Simulation summary

Calculations on Ti8NiCu3 (P4/mmm) with HSE06 yield a calculated bandgap of 0.00 eV.
Calculations on ScInS2 (R3m) with TPSSh yield a calculated bandgap of 0.71 eV.
Calculations on MoS2 (P-6m2) (-1.5% isotropic strain within the (0001) plane) with r2SCAN+D3(BJ) yield a calculated bandgap of 1.16 eV.
Calculations on Ti4N5 (I4/m) with N12 yield a calculated bandgap of 0.00 eV.
Calculations on PtTiMoS6 (P3m1) with rev-vdW-DF2 yield a calculated bandgap of 0.00 eV.
Calculations on C4HN5 (P2_1/c) with DD-RSH-CAM yield a calculated bandgap of 7.04 eV.
With PBEsol, we obtain for In3S4 (Fd-3m) (+2% isotropic strain within the (001) plane) a calculated bandgap of 0.00 eV.
With r2SCAN+rVV10, we obtain for SrLaFe2O5 (P4/mmm) a calculated bandgap of 0.00 eV.
Calculations on P2S3 (P2_1/m) with LDA yield a calculated bandgap of 0.00 eV.
With BEEF-vdW, we obtain for C5RuSe5 (C2/c) (at 4 GPa) a calculated bandgap of 0.81 eV.
With HSE06, we obtain for ZrOs2Sn (Fm-3m) a calculated bandgap of 1.12 eV.
With rev-vdW-DF2, we obtain for POCl3 (Pmn2_1) (at 3 GPa) a calculated bandgap of 4.28 eV.
With HSEsol, we obtain for Pt6TeSe7 (Cm) a calculated bandgap of 0.00 eV.
With v2-sregTM, we obtain for Mo2CoAl3 (R-3m) (on the lattice of Ta2CoAl3) a calculated bandgap of 0.00 eV.
With PBEsol, we obtain for Cu2CdSnTe4 (I-42m) (uniaxial strain ∥ [100]: -1.5%) a calculated bandgap of 0.00 eV.
With HSE06, we obtain for Ca6Mg2CN (P4/mmm) a calculated bandgap of 0.00 eV.
Calculations on TaMoRh8 (Cmmm) (under biaxial strain of +2% in the (001) plane, other dimensions fixed) with HSE06 yield a calculated bandgap of 0.00 eV.
With r2SCAN, we obtain for W2O5 (C2/c) (-2% biaxial strain in the (001) plane) a calculated bandgap of 0.00 eV.
With PBEsol, we obtain for MnCoBi3 (Cmmm) (+5.4% shear strain between [001] and [010]) a calculated bandgap of 0.00 eV.
With SCAN, we obtain for La2Sb (I4/mmm) (+1.2% biaxial strain in the (001) plane) a calculated bandgap of 0.00 eV. As measured, unstrained La2Sb (I4/mmm) has a band gap of 0 eV (a metal, no gap).
With GW (G0W0@r2SCAN), we obtain for BaGaBO4 (Pnma) (on the lattice of PbGaBO4) a calculated bandgap of 5.35 eV.
Calculations on TiSn3S6Se2 (R-3m) with HSEsol yield a calculated bandgap of 0.95 eV.
With r2SCAN, we obtain for La2Pd4GeSb3 (P-4m2) a calculated bandgap of 0.00 eV.
Calculations on MnCo (Pm-3m) with LDA yield a calculated bandgap of 0.00 eV.
With HISS, we obtain for Sc4SeS2 (R-3m) a calculated bandgap of 0.00 eV.
Calculations on B2PSb (I-42d) with HSE06 yield a calculated bandgap of 1.55 eV.
Calculations on MgCd2Sn2O5 (Cm) (using the MgCd2Zn2O5 cell parameters) with HSE06 yield a calculated bandgap of 0.00 eV.
Calculations on CuAl2-type Ta2Ni with LDA yield a calculated bandgap of 0.00 eV. Experiment gives Ta2Ni (I4/mcm) a band gap of 0 eV (C16, a metal, no gap).
Calculations on InVO4-III (at 10 GPa) with DSH yield a calculated bandgap of 6.32 eV.
With HSE06, we obtain for Al4ZrGeS10 (Amm2) (-0.5% isotropic strain within the (100) plane) a calculated bandgap of 1.40 eV.
Calculations on BaCaNH (P6_3mc) (uniaxial strain ∥ [0001]: +2.4%) with TASK yield a calculated bandgap of 2.80 eV.
With HISS, we obtain for CS2 (Cmce) (at 3 GPa) a calculated bandgap of 3.47 eV.